Calculated properties

Compound, Space group, System, Functional, Remark, Result
SiO2, I-42d, "iron substituting for silicon (Fe_Si), 6.25% Fe doping", DFT (PBEsol), -, cell spin magnetic moment 4 Bohr magnetons; maximum atom-resolved spin moment 2.881 Bohr magnetons
ZrSn3S6Se2, P3m1, "phosphorus substituting for sulfur (P_S) (site 4 of 6), 1 of 18 replaced", rVV10, -, substitution energy 1.99 eV
Cu3Au-type MnNi3, -, "(311) slab, slab thickness = 6.3 Å", DFT (PBEsol), -, DOS within ~0.2 eV of EF 1.327 states/eV per atom; spin polarization near the Fermi level -22.08 %; maximum atom-resolved spin moment 3.742 Bohr magnetons
Zr2VS4Te2, Cm, "sheet, 1 layer", GAM, -, net magnetic moment μ 0.17 μ_B/atom
Ca2Cu4Zn3Al, P-4m2, "neutral copper-on-zinc antisite defect (Cu_Zn) (5-fold site), 30-atom host supercell", DFT (r2SCAN), -, DOS within ~0.4 eV of EF 0.418 states/eV per atom
MgZnO2, P4/nmm, "(100) surface, 9.0 Å film", mBEEF, -, conduction band minimum below the vacuum level 3.62 eV
AgPb2ClBr4, C2/m, "(100) slab, slab thickness = 17.8 Å", HSE12, -, theoretical minimum direct energy gap 3.503 eV
Hf6Zr2C3N5, Cm, "neutral nitrogen monovacancy (V_N) (site 1 of 5), 48-atom host supercell", r²SCAN+D3(BJ), -, DOS within ~0.4 eV of EF 0.245 states/eV per atom
Y2Pt3PdGa2, P3m1, "neutral native gallium interstitial (Ga_i), 32-atom host supercell", DFT (r2SCAN), -, maximum displacement of a host atom from its unrelaxed position 0.591 Å
LaRh2P2, P4/nmm, "(100) slab, slab thickness = 10.4 Å", HISS, doubtful: it includes the strain energy of another functional's geometry, surface energy γ 1.08 J/m^2
Zr3TiV6Ir2, R3m, -, PET-MAD-S 1.6 (machine-learned potential), -, volume 16.3 Å³ per atom
Zr4GaPN2, P-6m2, "neutral native phosphorus interstitial (P_i), 32-atom host supercell", r²SCAN+SOC, -, DOS within ~0.4 eV of EF 0.305 states/eV per atom
GdS2, P21/c, "(001) slab, slab thickness = 7.8 Å", HISS, -, conduction band minimum below the vacuum level 3.94 eV
YFeC, P42/mmc, "manganese substituting for iron (Mn_Fe), 1 of 8 replaced", hybrid DFT (HSE06), -, DOS within ~0.4 eV of EF 0.269 states/eV per atom; spin polarization near the Fermi level -0.63 %; cell spin magnetic moment 23.75 Bohr magnetons; maximum atom-resolved spin moment 3.625 Bohr magnetons
V4MoRh5, P4/mmm, -, rSCAN, -, DOS within ~0.4 eV of EF 0.956 states/eV per atom
CoCu3, C2/m, "(010) slab, slab thickness = 6.1 Å", MEAM (force field), -, surface energy γ 1.52 J/m^2